DFT results

When the pre-reaction complex of the gas-phase oxidative addition RhCl(PF₃) + H₂O → RhH(OH)Cl(PF₃) (spin triplet) is calculated with PBE0-D3(BJ)//ωB97X-D3(BJ) (remark: not checked against measurements), the relative enthalpy at 298 K (vs. separated reactants) is -56.6 kJ mol⁻¹.
We ran r²SCAN-D4//ωB97X-D3(BJ) on the reactant complex of the gas-phase abstraction ScBr3 + H → ScBr2 + HBr (doublet) (remark: not checked against measurements) and found that its relative enthalpy at 298 K (vs. separated reactants) is -47.0 kJ mol⁻¹.
When the AlH(CH₃)₂···OH pre-reaction complex for gas-phase abstraction leading to Al(CH₃)₂ + H₂O (doublet state) is calculated with PBE0-D3(BJ)//ωB97X-D3(BJ) (remark: not checked against measurements), the relative enthalpy at 298 K (vs. separated reactants) is -218.6 kJ mol⁻¹.
When the gas-phase Rh(CH₂CHCH₂)₃ + BH₃ ligand-exchange product complex before dissociation into RhH(CH₂CHCH₂)₂ and BH₂CH₂CHCH₂ (spin-zero state) is calculated with PW6B95-D3(BJ)//ωB97X-D3(BJ) (remark: not checked against measurements), the relative enthalpy at 298 K (vs. separated reactants) is -109.6 kJ mol⁻¹.
When the initial complex formed between TiCl₄ and H₂O₂ in the gas phase before protolytic cleavage to Ti(OOH)Cl₃ and HCl (spin-zero state) is calculated with PW6B95-D3(BJ)//ωB97X-D3(BJ) (remark: not checked against measurements), the relative enthalpy at 298 K (vs. separated reactants) is -31.8 kJ mol⁻¹.
We ran r²SCAN-D4//ωB97X-D3(BJ) on the reactant complex of the gas-phase oxidative addition Rh(MeCp) + HI → RhH(MeCp)I (spin triplet) (remark: not checked against measurements) and found that its relative enthalpy at 298 K (vs. separated reactants) is -98.4 kJ mol⁻¹.
When the reactant complex for CH₃C(O)OH + cyclo[NHSiH₂NHSiH₂] → CH₃C(O)OSiH₂NHSiH₂NH₂ in the gas phase (singlet; second reactant: a molecular model of a silazane ring of two Si; surface modeled: silicon nitride) is calculated with r²SCAN-D4//ωB97X-D3(BJ) (remark: not checked against measurements; a structure keeps a stray imaginary mode), the relative enthalpy at 298 K (vs. separated reactants) is -38.0 kJ mol⁻¹.
We ran PBE0-D3(BJ)//ωB97X-D3(BJ) on the gas-phase GaF₃ + BCl₃ ligand-exchange product complex before dissociation into GaClF₂ and BCl₂F (spin-zero state) (remark: not checked against measurements) and found that its relative enthalpy at 298 K (vs. separated reactants) is -122.3 kJ mol⁻¹.